First-principles data

crystal, symmetry, theory, result
Cl1 Mo1 O4 Tm1, "C2/m, no. 12", r²SCAN, stiffness matrix element C11 164 GPa; stiffness matrix element C12 47.9 GPa; stiffness matrix element C13 71.8 GPa; stiffness matrix element C22 170 GPa; stiffness matrix element C23 28.5 GPa; stiffness matrix element C33 133 GPa
Cs6AlSb3, P21/m, r²SCAN+rVV10, average volume of cesium atoms by Bader partitioning 40.1 Å^3; average volume of aluminum atoms by Bader partitioning 15.8 Å^3; average volume of antimony atoms by Bader partitioning 59.7 Å^3
Cl6 K2 La1 Rb1, "R3, no. 146", r²SCAN+rVV10, electron occupation of the 4p subshell per rubidium atom 6.0; band center ε_4p − E_VBM of occupied Rb states -7.99 eV; electron occupation of the 3p subshell per potassium atom 6.0; band center ε_3p − E_VBM of occupied K states -10.76 eV; electron occupation of the 5d subshell per lanthanum atom 1.5; electron occupation of the 4f subshell per lanthanum atom 0.2
As1 Cr1 Fe1, "F-43m, no. 216", r²SCAN, density of states at the Fermi energy 0.44 per eV per atom
Rb2FeTe2, Ibam, r²SCAN+rVV10, Te-site V_zz -9.89 ×10²¹ V/m²; Te-site field-gradient asymmetry parameter 0.19
Ir2AgGa2, P4/mbm, r²SCAN, Fermi-level DOS projected onto Ir 5d orbitals (per eV per Ir atom) 0.49; Fermi-level DOS projected onto Ag 4d orbitals (per eV per Ag atom) 0.090; Fermi-level DOS projected onto Ga 4s orbitals (per eV per Ga atom) 0.036; Fermi-level DOS projected onto Ga 4p orbitals (per eV per Ga atom) 0.30
SrCuGa2Si, Imm2, r²SCAN, Sr-site V_zz 1.68 ×10²¹ V/m²; Sr-site field-gradient asymmetry parameter 0.04; abs(C_Q) for Sr 12.4 MHz; Sr NQR frequency ν_NQR (highest line) 2.07 MHz; Cu-site V_zz -2.78 ×10²¹ V/m²; Cu-site field-gradient asymmetry parameter 0.50
Sr2Au2Bi, Cmmm, r²SCAN+rVV10, formation energy from the elements -0.87 eV per atom
RbSeS2, P1, r²SCAN+rVV10, m_h* at 4° from [10−1] 0.48 m0; m_h* at 21° from [1−10] 3.5 m0; m_h* at 17° from [011] 6.5 m0
Bi1 P1 Si1, "Cc, no. 9", r²SCAN+rVV10, electron occupation of the 3p subshell per silicon atom 2.5; electron occupation of the 6s subshell per bismuth atom 1.9; mean energy of the filled bismuth 6s states measured from the Fermi level -10.82 eV; electron occupation of the 6p subshell per bismuth atom 3.0; mean energy of the filled bismuth 6p states measured from the Fermi level -2.70 eV; electron occupation of the 3p subshell per phosphorus atom 3.6
Nb1 Ni1 O6 Sr2, "I4/m, no. 87", r²SCAN+U, distance between the nearest nickel and oxygen atoms 1.91 Å; distance between the nearest niobium and oxygen atoms 1.97 Å; distance between the nearest strontium and oxygen atoms 2.64 Å
Mg4Cu, I4/m, r²SCAN, Fermi-level DOS projected onto Cu 3d orbitals (per eV per Cu atom) 0.049
Ca2 Lu2 O1 Sn2, "I4/mmm, no. 139", r²SCAN, Ca-site V_zz 0.44 ×10²¹ V/m²; Ca-site field-gradient asymmetry parameter 0.00; abs(C_Q) for Ca 0.433 MHz; Ca NQR frequency ν_NQR (highest line) 0.093 MHz; Lu-site V_zz -9.68 ×10²¹ V/m²; Lu-site field-gradient asymmetry parameter 0.14
AlVO4, Pnc2, HSE06, theoretical E_gap 3.26 eV
Ge2 Mn1 Na4 Se6, "C2, no. 5", r²SCAN, electron m* at 6° relative to [101] 0.58 m0; electron m* (∥ b) 0.61 m0; m_e* along [10−1] 3.3 m0
Ba1 Ga2 Ge2 Sr1, "P-3m1, no. 164", r²SCAN, average volume per atom 26.4 Å^3/atom